Computed values

Calculations on Zr2Ti4TaMoGe4 (I4mm) with r²SCAN yield a bulk modulus of 154 GPa.
Calculations on barium molybdenum tungsten selenide (Ba2MoW5Se6) (#6) with PET-MAD-S 1.6 (machine-learned potential) yield a bulk modulus of 54 GPa.
With PBEsol, we obtain for Co2Pt2Cu (Imm2) a bulk modulus of 236 GPa.
With r²SCAN, we obtain for ScGaSi2O7 (#5) a bulk modulus of 179 GPa.
With PBEsol, we obtain for rubidium titanium antimonide (Rb2TiSb2) (#72) a bulk modulus of 17 GPa.
Calculations on niobium molybdenum vanadium sulfide (Nb2MoVS8) (#187) with rVV10 yield a bulk modulus of 52 GPa.
With PET-OMat-S (machine-learned potential), we obtain for TaNi3Pd3Al (Fmm2) a bulk modulus of 187 GPa.
With MACE-MPA-0 (machine-learned potential), we obtain for Sc8Te3S5Se2 (#1) a bulk modulus of 55 GPa.
Calculations on HfTi4C5 (I4/m) with MACE-MPA-0 (machine-learned potential) yield a bulk modulus of 252 GPa.
Calculations on magnesium niobium oxide (Mg2Nb2O7) (#12) with PBEsol yield a bulk modulus of 107 GPa.
Calculations on PdAu5InSb (Amm2) with MACE-MPA-0 (machine-learned potential) yield a bulk modulus of 105 GPa.
With PET-OMat-S+D3(BJ) (machine-learned potential), we obtain for zirconium palladium germanide (ZrPdGe) (#62) a bulk modulus of 158 GPa.
Calculations on the Ta-Pt compound Ta2Pt (#140) with r²SCAN yield a bulk modulus of 251 GPa.
Calculations on the Ir-Co-Ni compound IrCo5Ni (#107) with MACE-MPA-0 (machine-learned potential) yield a bulk modulus of 216 GPa.
With PET-MAD-S 1.6+D3(BJ) (machine-learned potential), we obtain for HfNAt (#59) a bulk modulus of 43 GPa.
Calculations on the W-Ir-Ga compound WIr2Ga (#123) with PBEsol yield a bulk modulus of 287 GPa.
Calculations on Fe3Pt5Ni2 (P2/m) with EAM (force field) yield a bulk modulus of 212 GPa.
Calculations on AgCrTe2 (R-3m) with MACE-MPA-0 (machine-learned potential) yield a bulk modulus of 42 GPa.
With PET-OMat-S (machine-learned potential), we obtain for ScHfN2 (R-3m) a bulk modulus of 223 GPa.
Calculations on zirconium tantalum tin selenide (ZrTaSn2Se8) (#10) with rVV10 yield a bulk modulus of 34 GPa.
With r²SCAN+D3(BJ), we obtain for ordered SnTe0.25S1.75 (#42) a bulk modulus of 27 GPa.
Calculations on strontium iridium arsenide (SrIr2As2) (#139) with PBEsol yield a bulk modulus of 100 GPa.
Calculations on ordered Mg0.5Zn0.5Pd (#71) with r²SCAN yield a bulk modulus of 130 GPa.
Calculations on Ir3PtB8 (Fmm2) with PET-OMAD-S (machine-learned potential) yield a bulk modulus of 276 GPa.
Calculations on Ni12ZnSb3 (P4/mmm) with HSEsol yield a bulk modulus of 206 GPa.
Calculations on Pd4Au (Immm) with EAM (force field) yield a bulk modulus of 184 GPa.
With PET-OMat-S (machine-learned potential), we obtain for Sc4Rh8Zn2InGe (#12) a bulk modulus of 152 GPa.
When La2O3 (P-3m1) is measured, the bulk modulus is 113 GPa (A-type hexagonal). Calculations on hexagonal La2O3 (P-3m1) with PBEsol yield a bulk modulus of 124 GPa.
With MACE-MPA-0 (machine-learned potential), we obtain for Sc4Al2As5Se (P1) a bulk modulus of 72 GPa.
With PET-OMAD-S (machine-learned potential), we obtain for the Hf-Ta-Mo compound HfTa6Mo2 (#12) a bulk modulus of 176 GPa.
Calculations on the Ni-Pt-Ag-Cu compound NiPt2AgCu4 (#25) with SevenNet-l3i5 (machine-learned potential) yield a bulk modulus of 167 GPa.
Calculations on AgIn2AsTe2 (I-4m2) with PBEsol (remark: doubtful: it relaxed to a cell whose proportions differ from the given one's by over 8%) yield a bulk modulus of 48 GPa.